Computed values

1. Sr3W2O9 (R-3c), electrons: HSE06 + spin-orbit coupling (remark: The electrons are so heavy that they may hop rather than move in bands, which the calculation assumes) S at carrier concentration 1e+18 cm⁻³ and T = 600 K -794 uV/K, S at carrier concentration 1e+19 cm⁻³ and T = 600 K -595 uV/K, S at carrier concentration 1e+20 cm⁻³ and T = 600 K -396 uV/K, S at carrier concentration 1e+21 cm⁻³ and T = 600 K -195 uV/K
2. ZrCu2TeS2 (#12), electrons as charge carriers: r²SCAN + spin-orbit coupling (remark: The undoped crystal's own electrons and holes change the coefficient by 10 μV/K or more up to 10¹⁸ per cm³ at 300 K, up to 10¹⁹ at 600 K and up to 10²⁰ at 900 K, and the second set's often at heavier doping and lower temperature too. Those values, of which some even have their sign reversed, hang on the gap, and on giving electrons and holes the same relaxation time. r2SCAN usually makes a gap too narrow. HSE06 gives these bands a gap of 0.65 eV) S at carrier concentration 1e+18 cm⁻³ and T = 600 K 114 uV/K, S at carrier concentration 1e+19 cm⁻³ and T = 600 K -162 uV/K, S at carrier concentration 1e+20 cm⁻³ and T = 600 K -190 uV/K, S at carrier concentration 1e+21 cm⁻³ and T = 600 K -38 uV/K
3. Ca5FeO6 (C2/m): r²SCAN+U 1D u_rms(Ca) at 0 K 0.044 Å, 1D u_rms(Fe) at 0 K 0.047 Å, 1D u_rms(O) at 0 K 0.058 Å
4. Ta2Ba5O9Cl2 (#194): r2SCAN (remark: has imaginary modes) clamped-ion dielectric permittivity ε(∞) 3.24, optical index n 1.80, birefringence 0.057, below-gap reflectance 0.081, electronic polarizability 39.2 Å³ per formula unit, maximum polar-mode LO frequency ωLO 823 cm-1
5. BeCdSn2P4 (I-4): HSE06 + spin-orbit coupling σa/τ (undoped, 900 K) 0.00056 ×10¹⁸ per Ω m s, intrinsic σ/τ along c at 900 K 0.00033 ×10¹⁸ per Ω m s
6. phase A (Mg7Si2O14H6): r2SCAN mass-specific isochoric heat capacity at 298 K 0.960 J/(g K)
7. TiMnPtAl (F-43m): r2SCAN vibrational Helmholtz free energy at 50 K 44 meV atom⁻¹, vibrational Helmholtz free energy at 100 K 42 meV atom⁻¹, vibrational Helmholtz free energy at 200 K 31 meV atom⁻¹, vibrational Helmholtz free energy at 298 K 9 meV atom⁻¹, vibrational Helmholtz free energy at 600 K -97 meV atom⁻¹, vibrational Helmholtz free energy at 1000 K -296 meV atom⁻¹
8. Y2Cu(SO4)2(TeO3)2 (P-1), at 300 K: r2SCAN cubic anharmonicity of the forces at classical thermal amplitudes as a percentage of the harmonic term 14, four-phonon scattering as a percentage of all scattering of heat-carrying phonons 16, percentage of κ_lat carried by phonon coherences 14